Hhfac adsorbed on Al/Cu-terminated θ-CuAl2(101), Hhfac: hexafluoroacetylacetone (enol)
functional: r2SCAN+rVV10//rev-vdW-DF2
remark: the same calculation in rev-vdW-DF2 missed its lab check
surface binding energy of the adsorbate, E_b (negative if bound): -2.30 eV
reaction energy of formation from gaseous H₂O, CH₄, HF and H₂: 8.27 eV

splitting of surface-bound HCOOH into surface-bound CHOH and O on the ruthenium (0001) surface already carrying 1.3 cyclopentadienyl ligands per square nanometer, surface cell area 1.59 nm²
functional: harmonic transition-state theory on RPBE//rev-vdW-DF2
remark: any barrier to entering the layer is left out
common logarithm of the reaction probability per surface collision from the gas phase at 300 °C, layer blocking not included: -12.4

monoclinic hafnia [P2₁/c], copper–scandium complex (Cuᵢ–Sc_Hf), spin-polarized, total moment 0 μB at charge state 0 and 1 μB at charge state -1, not the lowest-energy structure but a metastable one at charge state 0
functional: r2SCAN + one-dimensional multiphonon theory with HSE06 coupling
remark: one charge is never the lowest (negative U); from an extrapolated curve; such values missed their lab check badly, and real capture can be far faster
electron trapping cross-section at 300 K, direct multiphonon mechanism, trap charge 0 before capture: 3.6e-16 cm²

theta-Al2O3 [C2/m], Si on Al's site next to interstitial H, charge +1, spin 1/2, on the Al site with 4 O at a mean 1.77 Å, about C1 symmetry, nucleus: O with 1 Si at 1.70 Å and 3 Al at 2.01 to 2.13 Å, 2.15 Å from the atom with the most spin
functional: r2SCAN on HSE06 geometries
remark: this charge is never the stable one; in a test radical the isotropic part was over 25% off the all-electron value
¹⁷O hyperfine coupling (A_xx + A_yy + A_zz)/3: -40.4 MHz
anisotropic ¹⁷O hyperfine coupling constant b (A∥ = a + 2b): -8.32 MHz

P_C associated with H near the interface of SiO₂ on 4H-SiC(112̄0), depth 2.1 Å in 4H-SiC, interface 1
functional: HSE06
remark: one site in one model
total spin moment in charge state -2: 0.00 μB

hydroxylated (111) surface of bixbyite Y₂O₃ with a bridging OH density of 3.1 nm⁻², band of the rock of CH3 bonded to Si (mixed with the antisymmetric Si-C stretch of CH3 bonded to Si; the 2nd highest in wavenumber of 3 such; 2 modes per cell) at the reacting site after the step O-H* + SiMe3(NMe2) → O-SiMe3* + HNMe2, cell area 1.9 nm²
functional: r2SCAN+rVV10
remark: such values missed their lab check in r2SCAN+rVV10; the product may have lower forms
lower end of the band's harmonic frequency range: 730 1/cm
harmonic wavenumber of the highest mode in the band: 756 1/cm
harmonic vibrational frequency for an electric field normal to the surface: 731 1/cm
harmonic wavenumber for an electric field parallel to the surface: 743 1/cm

neutral complex [Au(C₂HO₄)(H₂O)] in water, linear, singlet, ligand bound by 1 carboxyl O, protonated at carboxyl O; ligand, in any protonation state: oxalate
functional: B3LYP-D4/C-PCM with 12 explicit outer waters
average Au–O(carboxyl) bond length: 2.041 Å
Au–water bond distance (avg.): 2.060 Å
n_HB donated to outer-shell waters: 3
total number of HBs accepted from the outer solvating waters: 4

a-InGaO (In:Ga = 2:1), O atom (neighbours Ga at 1.89 Å (which has 4 O), Ga at 1.95 Å (5 O), In at 2.11 Å (6 O)), quenched structure 8, no defects
functional: HSE06 ΔSCF on r2SCAN geometries
remark: not checked against measurements; a learned potential made the glass
core-electron binding energy shift ΔCEBE of O 1s from the O mean in the defect-free film: 0.40 eV

2H-tungsten disulphide, hydrogen–chlorine complex (Hᵢ–Cl_S), 2H polytype, at the measured lattice, charge 0, Cs symmetry, local vibrational mode: the 6th highest of 6, mostly of atoms other than the defect's H, in a phonon gap
functional: r2SCAN
remark: its lab check passed, but had no case like this
ν_harm: 241 1/cm
harmonic mode frequency, ³⁵Cl/³⁷Cl substitution at one Cl atom 1.85 Å from the defect H: 236 1/cm

abstraction reaction Ta(CH₃)₃Cl₂ + CF₃ → Ta(CH₂)(CH₃)₂Cl₂ + CHF₃ in the gas phase
functional: transition-state theory with Eckart tunneling on ωB97M-V//ωB97X-D3(BJ)
remark: not checked against measurements
log₁₀ of the rate coefficient in cm³ molecule⁻¹ s⁻¹ at 100 °C in the high-pressure limit: -17.1
log₁₀ of the rate coefficient in cm³ molecule⁻¹ s⁻¹ at 200 °C in the high-pressure limit: -16.6
log₁₀ of the rate coefficient in cm³ molecule⁻¹ s⁻¹ at 300 °C in the high-pressure limit: -16.2
log₁₀ of the rate coefficient in cm³ molecule⁻¹ s⁻¹ at 400 °C in the high-pressure limit: -15.8

NH₂ overlayer on Ir(100), surface cell area 1.19 nm²
functional: rev-vdW-DF2
work function of the adsorbate-covered surface at 10.1 per nm²: 3.05 eV
mean atoms-in-molecules (Bader) net charge per adsorbate at 10.1 per square nanometre: -0.31 e
work function of the adsorbate-covered surface at 11.8 per nm²: 3.07 eV
mean atoms-in-molecules (Bader) net charge per adsorbate at 11.8 per square nanometre: -0.31 e
work function of the adsorbate-covered surface at 13.4 per nm²: 3.15 eV
mean atoms-in-molecules (Bader) net charge per adsorbate at 13.4 per square nanometre: -0.30 e

Ge(100)-(2×1) with every dimer capped by one OH and one H, the OH groups aligned on one side of the row, Al atom (in C2H6Al; bonded to 2 C, and to 2 O of the surface) of the adsorbed product of the step O-H* + AlMe3 → O-AlMe2* + CH4, at a coverage of 0.78/nm²
functional: PBEsol ΔSCF on r2SCAN+rVV10 geometries
remark: not checked against measurements; the product may have lower forms
aluminum 2p3/2 core-electron binding energy shift (ΔCEBE) from Al bonded to 3 C in an isolated Al(CH₃)₃ molecule: -2.08 eV

α-cristobalite SiO₂ (101) with silanol number α_OH = 4.9 nm⁻² (single silanols), C atom (bonded to 3 H and C; one of 8 alike) of intact adsorbed Zr(OiPr)4, at a coverage of 0.61/nm²
functional: HSE06 ΔSCF on r2SCAN+rVV10 geometries
remark: not checked against measurements; at best metastable, as a reacted form is lower
core-level C 1s binding-energy shift (relative to C bonded to 3 H and C in gaseous Zr(OiPr)4): -0.16 eV

glassy La₂Si₂O₇, one H2 molecule, at one cell's bottleneck, in a ring of 2 La, 3 Si and 5 O atoms, centred 0.85 Å from the nearest atom of the undisturbed glass, closest contact H to O 2.03 Å
functional: transition-state theory on r2SCAN+rVV10
remark: not checked against measurements; a learned potential made the glass; bonds of the glass change; uncertain by an order of magnitude or more; a real film may be far more permeable
log10 permeability coefficient (mol m⁻¹ s⁻¹ Pa⁻¹) for that cell at 25 °C, dilute gas: -33.0
log10 permeability coefficient (mol m⁻¹ s⁻¹ Pa⁻¹) for that cell at 200 °C, dilute gas: -25.9
log10 permeability coefficient (mol m⁻¹ s⁻¹ Pa⁻¹) for that cell at 400 °C, dilute gas: -22.2
log10 permeability coefficient (mol m⁻¹ s⁻¹ Pa⁻¹) for that cell at 900 °C, dilute gas: -18.5

distorted form of the adsorbate-free c-TaN(100) surface, C atom (bonded to 3 H and Al) of intact adsorbed AlMe2Cl, at a coverage of 0.65/nm²
functional: PBEsol ΔSCF on r2SCAN+rVV10 geometries
remark: its lab check passed, but had no case like this; the thin slab distorts; the surface is metastable, as it has a lower form; the slab is probably too thin, so it may be 0.4 eV off; the hole is probably overscreened in this small cell
binding energy of the C 1s photoemission line (zero at the Fermi level, calibrated using one measured line): 284.54 eV

hydrogen interstitial near the heterointerface of an amorphous HfO₂ film on amorphous SiO₂, 1.8 Å from interface 1 in a-HfO₂, bonded to 1 O for q = +1 and to 2 Hf for q = -1, E_F at the VBM of a-HfO₂, relative to H₂ molecules
functional: HISS
remark: one site in one model; the H stays a proton, with its electrons on the stack's own atoms; not converged with the cell's size; not checked against measurements
defect formation energy E_f for q = 0: 1.76 eV

an extra P atom in amorphous Ta75Si25, relaxed from the largest voids, mean over sites
functional: RPBE on r2SCAN geometries
remark: the same calculation in r2SCAN missed its lab check; a learned potential made the glass; a lower path may be missing; other atoms move most in some hops; single hops understate the barrier to diffusion
min E_m (single hop): 1.32 eV
insertion energy at the transition state of the easiest hop, with respect to bulk P: 0.35 eV

a shorted capacitor of polar (Pca21) Hf0.5Zr0.5O2 (111) between Pt(111) electrodes, 6 cation planes thick, ordered alloy, fcc Pt strained to fit the film, abrupt single-domain model, polarization counted from cubic fluorite, with Ta in place of all the outermost cations and 1/2 O added for each outermost cation at its top interface, at the bottom electrode
functional: RPBE on r2SCAN+rVV10 geometries
remark: the same calculation in r2SCAN+rVV10 missed its lab check; an electrode reconstructed; includes any change in the interface's bonding
change in the interfacial barrier E_C − E_F on ferroelectric switching (P away from minus toward the electrode): -0.08 eV

lone W adatom on the Pt-alloyed Cu(100) surface, with Pt in 25% of top-layer sites
functional: RPBE
remark: the same calculation in r2SCAN+rVV10 missed its lab check on metal adatoms; a lower site may have been missed; the adatom is metastable, as it's lower once it enters or rearranges the surface; functionals disagree on its spin; the added element's arrangement is assumed
atomic adsorption energy with respect to the isolated atom (negative means binding): -3.535 eV

bixbyite In2O3 [Ia-3], N on O's site next to Ti on In's site, charge +1, spin 1/2, on the In site with 6 O at a mean 2.19 Å, about C1 symmetry, nucleus: In with 5 O at 2.09 to 2.20 Å and 1 N at 2.50 Å, 2.5 Å from the atom with the most spin
functional: DD-PBE0 on HSE06 geometries
remark: this charge is never the stable one; the isotropic part lacks core polarization
¹¹⁵In isotropic hyperfine constant: -200 MHz
¹¹⁵In dipolar hyperfine coupling T (A∥ = A_iso + 2T): 10.9 MHz

amorphous InGaZnO4 (cooled at 3 K/ps), O atom (bonded to 1 In and 3 Zn at 1.89 to 2.21 Å), defect-free, quenched sample 6
functional: HSE06 on r2SCAN geometries
remark: such values missed their lab check; a learned potential made the glass
¹⁷O NMR quadrupolar coupling parameter C_Q: -1.76 MHz

Ga_Al defect near the interface between amorphous Al₂O₃ and the amorphous InGaZn₄O₇ beneath it, 1.0 Å into the amorphous Al2O3 from interface 2, at a site bonded to 5 O, Fermi level at the VBM of amorphous InGaZn4O7, against α-Ga and fcc Al
functional: HSE06
remark: one site in one model; a hybrid's energy for a metal is a doubtful reference; not checked against measurements
defect formation energy E_f for q = 0: 2.93 eV

CH3 adsorbed on Si-terminated tetragonal MoSi2(112) precovered with 3.6 (Cp) per nm², surface cell area 1.65 nm²
functional: rev-vdW-DF2
remark: the search may have missed a lower arrangement of the layer
shortest interfacial C–Si bond, adsorbate C to surface Si: 1.90 Å
internal C-H bond length of the adsorbate: 1.10 Å

Rh(CH₂CHCH₂)(CO)₂ on Rh(100)
functional: optB88-vdW//rev-vdW-DF2
remark: the same calculation in rev-vdW-DF2 missed its lab check on binding energies
ΔG of adsorption at 200 °C and a pressure of 10 Pa, harmonic adsorbate model: -2.17 eV
ΔG of adsorption at 300 °C and a pressure of 10 Pa, harmonic adsorbate model: -1.87 eV
ΔG of adsorption at 400 °C and a pressure of 10 Pa, harmonic adsorbate model: -1.57 eV

threefold-coordinated Si atom with one dangling bond and three Si neighbours, near the interface between HfSiO₄ and Si(001), 0.5 Å into the Si from interface 2, the lower (001) face of Si against HfSiO4, total charge 0, reaction: Si-H + H′2 → Si-H′ + HH′
functional: r2SCAN + harmonic transition-state theory
remark: one path at one site in one model; only H's modes are counted; no tunnelling; the same calculation in HSE06 missed its lab check
ratio of forward rate constants for H and D, k_f(H)/k_f(D), at 125 °C: 2.6
ratio of forward rate constants for H and D, k_f(H)/k_f(D), at 400 °C: 2.2
hydrogen-to-deuterium isotope effect on the backward reaction rate at 125 °C: 2.5
hydrogen-to-deuterium isotope effect on the backward reaction rate at 400 °C: 2.2

silicon, tellurium–arsenic complex (Te_Si–As_Si), μ_tot(q = +2) = 1 μB, μ_tot(q = +1) = 0 μB
functional: DD-r2SCAN
remark: it has rearranged away from the named sites; the pair isn't bound at some charges; such values missed their lab check
reorganisation energy λ for q = +2, starting at the q = +1 equilibrium geometry: 0.41 eV
reorganisation energy λ for q = +1, starting at the q = +2 equilibrium geometry: 0.27 eV

a-In–Ga–Zn–O with cation ratio In:Ga:Zn = 5:1:3, In atom (bonded to 6 O; 3.64 Å from the defect) at an O vacancy with one H 3.7 Å away (charge +1; as H on metal; the missing O was bonded to 3 In and 1 Zn; the metals nearest to the vacant site are Zn at 1.6 Å, In at 2.1 Å, In at 2.6 Å, Zn at 3.0 Å and In at 3.0 Å)
functional: HSE06 on r2SCAN geometries
remark: such values missed their lab check, which had only other elements; a learned potential made the glass
¹¹⁵In NQCC (C_Q): 217 MHz

hexagonal lanthana, silicon–nitrogen complex (Si_La–N_O), charge -1, spin 1/2, on the O site with 4 La at a mean 2.39 Å, about C1 symmetry, nucleus: La with 7 O at 2.41 to 2.94 Å, with the most spin
functional: r2SCAN on HSE06 geometries
remark: this charge is never the stable one; the cell is far too small for this state
N↑ − N↓ in the atom's Voronoi cell: 0.131 electrons

As-site vacancy near the interface of Al₂O₃ atop As-terminated GaAs(001), 3.6 Å into the GaAs from interface 1, the upper As-terminated (001) face of GaAs against Al2O3, at a site bonded to 4 Ga
functional: HSE06
remark: one site in one model; one charge is only metastable; includes a wider rearrangement of the stack; the defect moves or rebonds away from this site; this method missed its lab check
(+3/+1) charge transition level above the VBM of GaAs: -0.14 eV
(+3/+1) charge transition level below the CBM of GaAs: 1.39 eV
ε(+3/+1) − E_VBM, a-Al₂O₃: 3.82 eV
E_C − E_t (+3/+1, a-Al₂O₃): 1.62 eV
(+2/+1) charge transition level above the VBM of GaAs: -0.51 eV
(+2/+1) charge transition level below the CBM of GaAs: 1.76 eV

GaN with dual cation substitution by Mg (12.5%) and Sn (12.5%) in the layered-hexagonal (h-BN-type) phase, layers held planar, fully relaxed Ga₃₆Mg₆Sn₆N₄₈ supercell, one special quasi-random structure
functional: PBEsol
remark: the same calculation in HSE06 missed its lab check
theoretical energy gap (counting any defect levels): 0.67 eV

aluminum nitride, hydrogen–magnesium complex (Hᵢ–Mg_Al), charge +1, spin 1/2, about Cs symmetry, nucleus: Mg with 4 N at 1.98 to 2.23 Å, part of the defect, 2.23 Å from the atom with the most spin
functional: DD-PBE0 on HSE06 geometries
remark: the isotropic part lacks core polarization
isotropic HFCC of magnesium-25: 10.6 MHz
²⁵Mg axial hyperfine parameter b (A∥ = a + 2b): -1.85 MHz

SiH₃* on CsCl-structured RuSi(110), Ru/Si-terminated, precovered with 12.3 F nm⁻², surface cell area 0.97 nm²
functional: rev-vdW-DF2
remark: this method missed its lab check on clean surfaces; the surface itself rearranges; the layer rearranges into a lower form than its reference; may include a further rebuilding of the surface
formation energy relative to SiH₄(g) and H₂(g): -0.44 eV
coverage-induced change in adsorption energy from the clean surface (positive if weaker): 0.90 eV